{"compound": "Ba2H2Se", "space_group": "P-3m1", "method": "r²SCAN+rVV10", "rms displacement along one axis at 0 K (Ba) [Å]": 0.040, "rms displacement along one axis at 0 K (H) [Å]": 0.160, "rms displacement along one axis at 0 K (Se) [Å]": 0.046}
{"compound": "GdMnO3", "space_group": "Pnma", "method": "r²SCAN+U", "rms displacement along one axis at 0 K (Gd) [Å]": 0.031, "rms displacement along one axis at 0 K (Mn) [Å]": 0.037, "rms displacement along one axis at 0 K (O) [Å]": 0.055}
{"compound": "CrS2", "space_group": "R3m", "method": "r²SCAN+rVV10", "rms displacement along one axis at 0 K (Cr) [Å]": 0.039, "rms displacement along one axis at 0 K (S) [Å]": 0.047}
{"compound": "GaCrSnO6", "space_group": "P42nm", "method": "r²SCAN+U", "rms displacement along one axis at 0 K (Ga) [Å]": 0.038, "rms displacement along one axis at 0 K (Cr) [Å]": 0.037, "rms displacement along one axis at 0 K (Sn) [Å]": 0.031, "rms displacement along one axis at 0 K (O) [Å]": 0.053}
{"compound": "YAg3S3", "space_group": "R-3", "method": "r²SCAN", "rms displacement along one axis at 0 K (Ag) [Å]": 0.059, "rms displacement along one axis at 0 K (Y) [Å]": 0.043, "rms displacement along one axis at 0 K (S) [Å]": 0.056}
{"compound": "Cs3BP2", "space_group": "C2/c", "method": "r²SCAN+rVV10", "rms displacement along one axis at 0 K (Cs) [Å]": 0.052, "rms displacement along one axis at 0 K (B) [Å]": 0.069, "rms displacement along one axis at 0 K (P) [Å]": 0.069}
{"compound": "Ca2P2Se6", "space_group": "P2_1/c", "method": "r²SCAN", "rms displacement along one axis at 0 K (Ca) [Å]": 0.060, "rms displacement along one axis at 0 K (P) [Å]": 0.047, "rms displacement along one axis at 0 K (Se) [Å]": 0.047}
{"compound": "MgHgCd2S4", "space_group": "I-42m", "method": "r²SCAN+rVV10", "rms displacement along one axis at 0 K (Mg) [Å]": 0.060, "rms displacement along one axis at 0 K (Hg) [Å]": 0.046, "rms displacement along one axis at 0 K (Cd) [Å]": 0.047, "rms displacement along one axis at 0 K (S) [Å]": 0.054}
{"compound": "Zn4B2S6O25", "space_group": "P-3", "method": "r²SCAN", "rms displacement along one axis at 0 K (Zn) [Å]": 0.045, "rms displacement along one axis at 0 K (B) [Å]": 0.052, "rms displacement along one axis at 0 K (S) [Å]": 0.041, "rms displacement along one axis at 0 K (O) [Å]": 0.061}
{"compound": "beta-BaZn2P2", "method": "r²SCAN", "rms displacement along one axis at 0 K (Ba) [Å]": 0.045, "rms displacement along one axis at 0 K (Zn) [Å]": 0.048, "rms displacement along one axis at 0 K (P) [Å]": 0.052}
{"compound": "BaReH9", "space_group": "Cmcm", "method": "r²SCAN", "rms displacement along one axis at 0 K (Ba) [Å]": 0.043, "rms displacement along one axis at 0 K (Re) [Å]": 0.036, "rms displacement along one axis at 0 K (H) [Å]": 0.154}
{"compound": "ScBr3", "space_group": "R-3", "method": "r²SCAN+rVV10", "rms displacement along one axis at 0 K (Sc) [Å]": 0.051, "rms displacement along one axis at 0 K (Br) [Å]": 0.051}
{"compound": "LiPr2OsO6", "space_group": "P21/c", "method": "r²SCAN", "rms displacement along one axis at 0 K (Li) [Å]": 0.089, "rms displacement along one axis at 0 K (Pr) [Å]": 0.033, "rms displacement along one axis at 0 K (Os) [Å]": 0.027, "rms displacement along one axis at 0 K (O) [Å]": 0.056}
{"compound": "NbNiP", "space_group": "Pnma", "method": "r²SCAN", "rms displacement along one axis at 0 K (Nb) [Å]": 0.033, "rms displacement along one axis at 0 K (Ni) [Å]": 0.041, "rms displacement along one axis at 0 K (P) [Å]": 0.043}
{"compound": "Ni3AuSi6", "space_group": "R-3m", "method": "r²SCAN", "rms displacement along one axis at 0 K (Ni) [Å]": 0.038, "rms displacement along one axis at 0 K (Au) [Å]": 0.038, "rms displacement along one axis at 0 K (Si) [Å]": 0.047}
{"compound": "Na2MnGe2Se6", "space_group": "I4/mcm", "method": "r²SCAN+rVV10", "rms displacement along one axis at 0 K (Na) [Å]": 0.092, "rms displacement along one axis at 0 K (Mn) [Å]": 0.055, "rms displacement along one axis at 0 K (Ge) [Å]": 0.044, "rms displacement along one axis at 0 K (Se) [Å]": 0.049}
{"compound": "ordered Ge0.125Si0.875O2", "space_group": "P3_121", "method": "r²SCAN", "rms displacement along one axis at 0 K (Ge) [Å]": 0.037, "rms displacement along one axis at 0 K (Si) [Å]": 0.042, "rms displacement along one axis at 0 K (O) [Å]": 0.060}
{"compound": "ordered Cd0.5Zn0.5Se", "space_group": "Pmn2_1", "method": "r²SCAN+rVV10", "rms displacement along one axis at 0 K (Cd) [Å]": 0.047, "rms displacement along one axis at 0 K (Zn) [Å]": 0.050, "rms displacement along one axis at 0 K (Se) [Å]": 0.044}
{"compound": "alpha-CdCrO4", "method": "r²SCAN", "rms displacement along one axis at 0 K (Cd) [Å]": 0.040, "rms displacement along one axis at 0 K (Cr) [Å]": 0.041, "rms displacement along one axis at 0 K (O) [Å]": 0.065}
{"compound": "Ta5Sb4", "space_group": "I4/m", "method": "r²SCAN", "rms displacement along one axis at 0 K (Ta) [Å]": 0.029, "rms displacement along one axis at 0 K (Sb) [Å]": 0.033}
{"compound": "CuInS2", "space_group": "Pna2_1", "method": "r²SCAN", "rms displacement along one axis at 0 K (Cu) [Å]": 0.054, "rms displacement along one axis at 0 K (In) [Å]": 0.041, "rms displacement along one axis at 0 K (S) [Å]": 0.051}
{"compound": "Sn2WO5", "space_group": "P2_1/c", "method": "r²SCAN+rVV10", "rms displacement along one axis at 0 K (Sn) [Å]": 0.040, "rms displacement along one axis at 0 K (W) [Å]": 0.030, "rms displacement along one axis at 0 K (O) [Å]": 0.060}
{"compound": "Ba3PtS2", "space_group": "Immm", "method": "r²SCAN+rVV10", "rms displacement along one axis at 0 K (Ba) [Å]": 0.040, "rms displacement along one axis at 0 K (Pt) [Å]": 0.040, "rms displacement along one axis at 0 K (S) [Å]": 0.057}
{"compound": "MnPd4", "space_group": "I4/m", "method": "r²SCAN", "rms displacement along one axis at 0 K (Mn) [Å]": 0.045, "rms displacement along one axis at 0 K (Pd) [Å]": 0.036}